DFT results

Task: estimate the PBEsol result for Al2O3: α-Al2O3 with 1 C and 1 N added, and 1 Al and 2 O removed, structure b4bc18.
Answer: energy change from the start -0.44 eV

Q: What does PBEsol give for Si: silicon with 3 B added and 4 Si removed, in charge state −1, structure 1814de?
A: The energy change from the start is -0.09 eV.

Task: estimate the DFT (r2SCAN) result for HfO2: polar orthorhombic HfO2 with 3 O removed, in charge state +2, structure 25e48f.
Answer: energy change from the start -0.52 eV

Q: What does PBEsol give for SiC: 4H-SiC with 3 Si added and 2 C removed, structure 28c44c?
A: The energy change from the start is -2.02 eV.

Q: What does PBEsol give for GaN: GaN with 4 H added, structure 1c67e2?
A: The energy change from the start is -1.65 eV.